First-principles data

## PdNi<sub>2</sub>B (Cmcm), Cl substituting for B, 1 in 6
PET-MAD-S 1.6 (machine-learned potential) results
substitution energy E<sub>sub</sub>: 2.60 eV

## Hf<sub>3</sub>ZnO (Cmcm), Ni substituting for Zn, 1 in 6
r2SCAN meta-GGA results
substitution energy E<sub>sub</sub>: -0.41 eV

## YCuW₂O₈ (P2/c), Pb-on-Cu substitution, site fraction 1/4
HSE06 hybrid DFT results
remark: doubtful: it includes the strain energy of another functional's geometry
substitution energy E<sub>sub</sub>: 0.86 eV

## FeGa (R-3m), Cu substituting for Fe (site 1 of 3), 1 in 13
vdW-DF2 results
remark: doubtful: it includes the strain energy of another functional's geometry
substitution energy E<sub>sub</sub>: 0.67 eV

## hexagonal Sb<sub>2</sub>Te (P-3m1), P substituting for Sb (site 2 of 3), 1 in 24
r²SCAN+rVV10 results
substitution energy E<sub>sub</sub>: 0.84 eV

## Hf5S4Se6 (P-1), As substituting for S (site 2 of 2), 1 in 8
HSE06+D3(BJ) results
remark: doubtful: it includes the strain energy of another functional's geometry
substitution energy E<sub>sub</sub>: 3.11 eV

## CaGa<sub>4</sub>O<sub>7</sub> (C2/c), Ge substituting for Ga (site 1 of 2), 1 in 8
r²SCAN+rVV10 results
remark: doubtful: it includes the strain energy of another functional's geometry
substitution energy E<sub>sub</sub>: 2.47 eV

## Sc<sub>6</sub>MoAs<sub>2</sub> (P-62m), Ta substituting for Sc (12-fold site), 1 in 18
r2SCAN meta-GGA results
substitution energy E<sub>sub</sub>: 0.64 eV

## MAX-phase Ti<sub>2</sub>GaC, Ag substituting for Ti, 1 in 16
GGA-PBEsol results
substitution energy E<sub>sub</sub>: 4.03 eV

## BaSrTiSe<sub>4</sub> (P2<sub>1</sub>/m), Nb substituting for Ti, 1 in 4
GGA-PBEsol results
substitution energy E<sub>sub</sub>: 1.97 eV

## SrCa<sub>2</sub>Te<sub>3</sub> (P-3m1), I substituting for Te (next to 3 Ca and 3 Sr), 1 in 12
r2SCAN meta-GGA results
substitution energy E<sub>sub</sub>: 1.02 eV

## Rh<sub>2</sub>PtAl (I-4m2), In substituting for Al, 1 in 8
HSE06 hybrid DFT results
substitution energy E<sub>sub</sub>: 1.30 eV

## In2Ga5P7 (Cm), Sn substituting for In (site 2 of 2), 1 in 4
GGA-PBEsol results
remark: doubtful: it relaxed to a cell whose proportions differ from the given one's by over 8%
substitution energy E<sub>sub</sub>: 1.17 eV

## TiMoS<sub>2</sub>Se<sub>2</sub> (P3m1), P substituting for S (next to 3 Ti), 1 in 8
r2SCAN meta-GGA results
remark: doubtful: it includes the strain energy of another functional's geometry
substitution energy E<sub>sub</sub>: 2.32 eV

## ZrCuSiAs-type LaZnAsO (P4/nmm), Cd substituting for Zn, 1 in 8
r2SCAN meta-GGA results
substitution energy E<sub>sub</sub>: 0.40 eV

## K<sub>3</sub>SeO<sub>4</sub>F (I4/mcm), H substituting for F, 1 in 4
r²SCAN+D3(BJ) results
substitution energy E<sub>sub</sub>: 5.30 eV